Task: estimate the r2SCAN+rVV10 result for CS₂ (space group Cmce).
Answer: ΔHf 0.3 eV/atom

Q: What does r2SCAN give for Ac₃O₄ (space group P3̄m1)?
A: The ΔHf is -3.4 eV/atom.

Q: What does r2SCAN give for ScTa₂AlB₄ (space group P6₃/mmc)?
A: The ΔHf is -0.8 eV/atom.

Task: estimate the r2SCAN+rVV10 result for CsHf₂Te₃Se (space group P2₁/m).
Answer: ΔHf -1.2 eV/atom

Q: What does r2SCAN give for Sc₂CuSi₂ (space group P4/mbm)?
A: The ΔHf is -0.7 eV/atom.

Q: What does r2SCAN give for YTa3N6 (space group P21/m)?
A: The ΔHf is -1.4 eV/atom.

Task: estimate the r2SCAN result for Ni5Zn2SiB2 (space group P4/mbm).
Answer: ΔHf -0.3 eV/atom

Q: What does r2SCAN give for LiInN (space group P3̄m1)?
A: The ΔHf is -0.4 eV/atom.

Task: estimate the r2SCAN+rVV10 result for CsTi₁₅AlSn₄Bi₄ (space group Amm2).
Answer: ΔHf -0.3 eV/atom

Task: estimate the r2SCANh result for Cu₁₆ZnGa₁₅Se₁₆S₁₅I (space group P1).
Answer: ΔHf -0.7 eV/atom

Q: What does r2SCAN give for LaW₄B₄ (space group P4₂/n)?
A: The ΔHf is -0.2 eV/atom.

Task: estimate the r2SCAN result for K₂Nb₆P₃S₆ (space group P6₃/mcm).
Answer: ΔHf -1.3 eV/atom

Q: What does r2SCAN+U give for CaMo₂O₄ (space group Fd3̄m)?
A: The ΔHf is -2.4 eV/atom.

Q: What does r2SCAN+rVV10 give for Hf₆C₅Sb₂ (space group R3̄m)?
A: The ΔHf is -1.0 eV/atom.

Task: estimate the r2SCAN+rVV10 result for MgHgS2 (space group I-42d).
Answer: ΔHf -0.9 eV/atom

Q: What does r2SCAN give for La₂SnO₂ (space group I4/mmm)?
A: The ΔHf is -2.7 eV/atom.